DFT results

## amorphous ternary oxide containing gallium and zinc in a mole ratio of 5 to 1, nearest metal to an H on metal at an O vacancy holding two H (charge 0)
r2SCAN ΔSCF results
remark: not checked against measurements; a learned potential made the glass; some sites include a lasting rearrangement of the glass
core-level Ga 2p binding-energy shift (relative to its element's mean in the defect-free film, mean over the 6 sites where it's bonded to 4 O and 1 H): -0.25 eV